Simulation summary

We ran GGA-PBE on NbTi2Hf2C2N3 [Imm2] (remark: doubtful: it includes the strain energy of another functional's geometry) and found that its energy of mixing from Hf2Ti2NbN5 and Hf2Ti2NbC5 in the Imm2 structure is -56.72 meV/atom.
When Hf2Ti2NbC4N [Imm2] is calculated with GGA-PBE (remark: doubtful: it includes the strain energy of another functional's geometry), the energy of mixing from Hf2Ti2NbN5 and Hf2Ti2NbC5 in the Imm2 structure is -39.56 meV/atom.